Calculated properties

Within LDA, CoRu (space group P3̄m1, no. 164) (lattice parameters set to CoFe values) is found to have an average DOS within approximately ±0.4 eV of the Fermi level of 1.602 states/eV per atom, a spin polarisation near the Fermi level of -23.30 % and a highest spin moment of any atom of 0.833 μB.
Within PBEsol0, thortveitite-type Mg₂As₂O₇ is found to have a calculated bandgap energy of 6.05 eV.
MgGaF₅ (space group C2/c, no. 15) ((100)-plane biaxial strain: -1.2%) was studied in MACE-MPA-0 (machine-learned potential), where its atomic volume equals 12.2 A^3/atom.
Cu3AgHf2S4Se2 (space group P1) was studied in PBEsol, where its ΔEf equals -0.68 eV per atom.
Within r2SCAN+rVV10, SrMoO₄ (space group I4₁/amd, no. 141) is found to have an electron band mass of 1.18 m_e.
Ti2CoAl5 (space group P4/mmm) (at 4.5 GPa) was studied in LDA (remark: doubtful: the smearing may have much effect on the result), where its magnetic moment equals 0.00 Bohr magnetons per atom.
Cr₂TiNbN₄ (space group Cm, no. 8) was studied in mBEEF, where its average DOS within approximately ±0.4 eV of the Fermi level equals 0.303 states/eV per atom.
GaBr₂ (space group C2/m, no. 12) was studied in SOGGA11, where its strong-absorption onset (α = 10 μm⁻¹) equals 3.446 eV, its reflectance at 589 nm equals 12.50 %, its refractive index at a wavelength of 589 nm equals 2.094, its Im(ñ) at 589 nm equals 0.000, its refractive index at a wavelength of 193 nm equals 2.030 and its Im(ñ) at 193 nm equals 1.003.
Within PBEsol, MnFeZn₄ (space group Immm, no. 71) (under +2.25% shear between [100] and [001]) is found to have a magnetic moment of 0.86 Bohr magnetons per atom.
AuH4WNTe4 (space group I-4) (on the lattice of AgH4WNTe4) was studied in rev-vdW-DF2, where its calculated minimum vertical band gap equals 0.767 eV.
Within TPSS, SnSe₂ (space group R3̄m, no. 166) is found to have a calculated bandgap energy of 0.37 eV. Experimentally, SnSe2 (P-3m1) has a band gap of 1.0 eV (n-type).
AsS (space group C2/c, no. 15) (pressure: 4.5 GPa) was studied in r2SCAN+D3(BJ), where its cell length a equals 9.393 angstrom, its unit-cell parameter b equals 8.602 angstrom, its cell length c equals 8.520 angstrom, its mass density equals 4.250 g/cc, its average nearest-neighbour interatomic distance equals 2.227 angstrom and its shortest interatomic distance involving As equals 2.220 angstrom. In experiments on AsS (realgar, P21/c) at ambient pressure, the density is 3.56 g/cm³.